Computed values

Formula & Symmetry & System & Functional & Remark & Result \\
\hline
clean Cu(111) compared with amorphous Ta$_2$O$_5$ with an OH density of 4.7 nm⁻² & - & initial uptake of HfCl4 after the inhibitor bis(dimethylamino)dimethylsilane (100 Pa; a full layer wherever it stays), gas-phase precursor at a pressure of 10 Pa & transition-state theory on r2SCAN+rVV10 (no better than guessing on published processes) & this method missed its lab check on sticking probabilities; first steps on ideal surfaces, not a film's selectivity; one patch of a glass that a learned potential made; the limits are for a further step that takes 1 s or no time; the slab has a lower form; this approach missed its lab check on selectivity & lower bound on log10 of the ratio of uptake rates, Cu(111) to Ta$_2$O$_5$, at 150 °C 11.7; orders of magnitude by which uptake on Cu(111) is faster than on Ta$_2$O$_5$ at 150 °C, upper limit 14.7 \\
wurtzite AlN with C replacing N at the 180° domain wall on (21$\bar{3}$0) & - & an IDB* broken by a kink at every 2.5 cells, which steps forward by shifting these kinks along, carrying one defect of charge -1 on every 123 Å² of wall & r2SCAN+rVV10 & not checked against measurements & intrinsic domain-wall motion barrier (no defect) for the same wall area 1.518 eV \\
gas-phase reaction SiH3(NiPr2) + H2O → SiH2(NiPr2)(OH) + H2 & - & - & PBE0-D3(BJ) & - & 298 K reaction enthalpy -89.2 kJ mol⁻¹; reaction entropy ΔS$_r$ (298 K, 1 bar) -37 J/(mol K) \\
hydrogen interstitial (H_i) in amorphous In-Ga oxide with In:Ga = 1:1 & - & mean over samples & DFT-r2SCAN & a learned potential made the glass; not checked against measurements; the RPA puts such levels lower in energy & conduction band minimum minus the (+1/-1) transition level from the lowest formation energy over sites in each charge state (only the hydride included for -1) -1.15 eV \\
Si(001)-2×1 with all other surface sites capped by H & - & band of the Si-H stretch of SiH bonded to Ge and two Si (one mode per cell) at the reacting site after the step GeH4(g) → GeH3* + H* (at the two atoms of one dimer (bare Si and bare Ge)), cell area 2.4 nm² & rev-vdW-DF2 & the product may have lower forms & mean bond distance of the stretching bonds 1.506 Å \\
gas-phase ion-pair formation e⁻ + n-C6H14 → CH3CH2CH2CH2CH2⁺ (rearranged) + CH3⁻ + e⁻ & - & parent molecule: hexane & ωB97M-V//ωB97X-D3(BJ) & not checked against measurements & thermodynamic energy threshold E$_{thr}$ at 0 K 10.57 eV \\
Al,Y-codoped m-Hf$_{0.5}$Zr$_{0.5}$O$_2$ (P21/c), 6.25% Al and 6.25% Y per cation site, compensating V_O on 3.12% of O sites & - & fully relaxed, single Hf$_{14}$Zr$_{14}$Al$_2$Y$_2$O$_{62}$ SQS & r2SCAN+rVV10 & - & average clamped static dielectric constant 18.0; lowest principal static κ at fixed strain 15.5; second-largest principal static permittivity at constant strain 18.7; maximum principal static dielectric constant, strain-clamped 19.6 \\
hydroxylated (001)-oriented monoclinic HfO$_2$ surface with 7.6 × 10¹⁴ bridging OH/cm² & - & band of the Si-O stretch of O bonded to two Hf and Si (mixed with the skeletal bend at Si bonded to three C and O; one mode per cell) at the reacting site after the step O-H* + SiMe3(NMe2) → O-SiMe3* + HNMe2, cell area 1.1 nm² & DFT-PBEsol & not checked against measurements; the product may have lower forms; rough, from few k-points & in-plane IR intensity per cell (x + y) 86 km/mol \\
BPSG with an atomic ratio B:P:Si = 3:2:14 (modeled as Si$_{28}$B$_6$P$_4$O$_{75}$) & - & one Kr atom, most favorable site in one cell, center to nearest glass atom 3.02 Å before insertion, shortest contact after insertion 3.15 Å for Kr–O, no thermal motion & r2SCAN+rVV10 & the glass is a bond-switching model & Bader charge on Kr 0.02 e; displacement of the most displaced atom of the amorphous host 0.14 Å; glass strain energy 0.02 eV \\
polar orthorhombic (Pca21) HfO2 with In on 6.25% of the cation sites and compensating vacancies on 1.56% of the O sites & - & stress-free, one quasi-random Hf30In2O63 cell, single domain, axis 1 the long one and 3 along the polarization as counted from fluorite & r2SCAN+rVV10 & not checked against measurements & C11 393 GPa; C22 405 GPa; C33 406 GPa; C23 136 GPa; C13 121 GPa; C12 156 GPa \\
the reactant complex of the gas-phase abstraction Ru(PhEt)(chd) + H → Ru(cyclo[CH2CHCHCHCHCH])(PhEt) + H2 & - & doublet; PhEt: ethylbenzene, chd: 1,3-cyclohexadiene & ωB97X-D3(BJ) & - & ΔS(298 K, 1 bar) relative to separated reactants -97.2 J/(mol K); r_Ru–H (extra reactant–reactant bond) 1.56 Å; Mayer bond order (MBO) of the additional Ru–H bond linking the reactants 0.83; Hirshfeld fragment charge (first reactant) 0.07 e; excess of spin-up over spin-down electrons on the first reactant's atoms 1.00 \\
one Li atom on free-standing pristine monolayer 1H-MoTe2 & - & where it lands & r2SCAN+rVV10 & this method missed its lab check & perpendicular distance from the mid-plane of the sheet 3.43 Å \\
TaC (tantalum(IV) carbide) & #225 & $\mathrm{Mn_{Ta}}$, element-rich limits at μ$_i$ = μ$_i$(pure element) or where a vacancy formation energy reaches zero, other compounds neglected & RPBE on r2SCAN geometries & not checked against measurements & defect formation energy of dissolved Mn, Ta-rich chemical potentials, bulk Mn reference 1.24 eV; defect formation energy of dissolved Mn, C-rich chemical potentials, bulk Mn reference 0.83 eV \\
GaAs (gallium monoarsenide) & #216 & intrinsic SF on (111), ε$_⊥$ = +3% (tension positive), energies as enthalpies at the resulting constant normal stress, period 47 Å & HSE06 on r2SCAN geometries & not checked against measurements; a shift away from the gap comes only from the repetition & theoretical BGN 0.012 eV; VBM shift relative to the perfect crystal 0.020 eV; conduction-band-edge shift with respect to the defect-free crystal, ΔE$_{CBM}$ 0.007 eV \\
organosilicate glass (SiCOH) with two methyl groups to three Si (modelled as Si27C18O45H54) & - & reaction Si-CH3 + H2S → Si-SH + CH4 of one molecule with one Si-CH3 bond, at one 1.85 Å bond picked as typical, with the attacked Si bonded to 3 O and 1 C, and the leaving C to 3 H and 1 Si at angles of 108°, 112° and 113° to the bond & r2SCAN+rVV10 & this method missed its lab check on reaction energies; the glass is a bond-switching model & reaction energy (relative to the gas-phase molecule and pristine glass, by-product in the gas phase, negative if exothermic) -0.67 eV \\
polar orthorhombic (Pca21) HfO2 with Sn on 3.12% of the cation sites & - & stress-free, one quasi-random Hf31SnO64 cell, single domain, axis 1 the long one and 3 along the polarization as counted from fluorite & r2SCAN+rVV10 & not checked against measurements & C11 399 GPa; C22 417 GPa; C33 405 GPa; C23 133 GPa; C13 113 GPa; C12 154 GPa \\
dissociative ionization of gaseous BeF by electron impact to form Be⁺ + F + 2 e⁻ & - & - & PBE0-D3(BJ)//ωB97X-D3(BJ) & not checked against measurements & thermodynamic energy threshold E$_{thr}$ at 0 K 14.84 eV \\
aniline adsorbed on amorphous SiO2 with 4.1 OH per nm² & - & 0.69 intact molecules per nm² & r2SCAN+rVV10 & one small patch, and a learned potential made the glass; the surface is metastable, as it has a lower form & surface deformation energy 0.20 eV; deformation energy of the adsorbate 0.02 eV; adsorbate-slab interaction energy, excluding deformation energies -1.35 eV; nonlocal correlation contribution to the adsorption energy (dispersion) -0.47 eV \\
a-InGaZnO$_4$ & - & Ga atom (bonded to 4 O; 3.95 Å from the defect) at an O vacancy (charge 0; the missing O was bonded to 2 In, 1 Ga and 1 Zn; nearest metals In at 1.8 Å, Zn at 1.9 Å, Ga at 2.2 Å, In at 2.7 Å and Zn at 3.2 Å) & DFT-r2SCAN & such values missed their lab check; a learned potential made the glass & nuclear quadrupole coupling constant C_Q of ⁷¹Ga 25.7 MHz; asymmetry parameter of the nuclear quadrupole interaction 0.85 \\
bare CoSi2(111), ending in a Si-Co-Si trilayer & - & O atom (bonded to H and C, and to Si of the surface) of intact adsorbed CF3COOH, coverage 0.91 per nm² & r2SCAN ΔSCF on r2SCAN+rVV10 geometries & not checked against measurements; at best metastable, as a reacted form is lower & binding-energy shift ΔE$_b$ of the O 1s photoemission peak after adding the work function of the surface without adsorbates, taking O attached to H and C in gas-phase CF$_3$COOH as zero -2.41 eV; initial-state part of the O 1s shift (relative to O bonded to H and C in gaseous CF3COOH, after adding the adsorbate-free surface's work function) 1.09 eV; final-state (screening) part of the O 1s shift (relative to O bonded to H and C in gaseous CF3COOH, after adding the adsorbate-free surface's work function) -3.50 eV \\
sublimation Ga2(mmp)2(Me)4(s) → Ga2(mmp)2(Me)4(g) & - & molecular crystal, P21/c symmetry, primitive-cell Z = 2, hypothetical structure with the In analogue as template & PBE0-D4//rev-vdW-DF2 & the same calculation in rev-vdW-DF2 missed its lab check on differences between like compounds & energy of sublimation in the static-lattice approximation 105.4 kJ mol⁻¹; heat of sublimation at 298 K 100.5 kJ mol⁻¹; dispersion component (D4) of the static energy of sublimation 120.3 kJ mol⁻¹ \\
a Ga vacancy near the interface of pseudomorphic Al0.5Ga0.5N on GaN(0001) & - & 6.0 Å into the Al0.5Ga0.5N from interface 2, the N face, (000-1), of GaN against Al0.5Ga0.5N, at a site bonded to 4 N & DFT-r2SCAN & one site in one model; a nearby site is lower; a lower state of another sort isn't counted; the same calculation in HSE06 missed its lab check & E(-2/-3) − E$_V$, with E$_V$ of GaN 1.47 eV \\
bare W(110) surface & - & C atom (bonded to 3 H and N; one of 8 alike) of intact adsorbed Hf(NMe2)4, coverage = 0.88/nm2 & PBEsol ΔSCF on r2SCAN+rVV10 geometries & its lab check passed, but had no case like this; at best metastable, as a reacted form is lower; the hole is probably overscreened in this small cell; a charge-transfer final state, so the main line may lie higher & E$_B$(C 1s) (E$_F$ = 0, calibrated to one experimental line) 286.38 eV \\
amorphous In-Ga-Zn oxide (In:Ga:Zn = 10:1:1) & - & O atom (bonded to 3 In and 1 Zn; 3.55 Å from the defect) at an O vacancy holding two H (charge +2; as one H on metal and a hydroxyl; the missing O was bonded to 2 In, 1 Ga and 1 Zn; nearest metals In at 2.1 Å, Zn at 2.2 Å, In at 2.2 Å, Ga at 2.4 Å and Ga at 3.7 Å) & HSE06 on r2SCAN geometries & such values missed their lab check; a learned potential made the glass & oxygen-17 quadrupolar coupling C_Q 2.82 MHz \\